Calculated properties

formula	system	functional	remark	mean F-In ICOHP (added F bonded to 2 In) [eV]	mean F-In bond order ICOBI (added F bonded to 2 In)
fluorinated In$_2$O$_3$(111) (bixbyite), 3.4 bridging F per nm², after replacing each of 1.1 O per nm² with 2 F	1.78 nm² cell	r²SCAN+rVV10	from a provisional projection	-3.30	0.31